Simulation summary

- Mg₂PdAu₄ (I4/mmm): r²SCAN field gradient Vzz (Au) 24.1 ×10²¹ V/m², field gradient's asymmetry (Au) 0.89, quadrupole coupling size (Au) 319 MHz, highest NQR line (Au) 179 MHz
- NbV₂MoTe₈ (Pmm2): r2SCAN+rVV10 elastic constant (C22) 29.2 GPa, elastic constant (C23) 19.0 GPa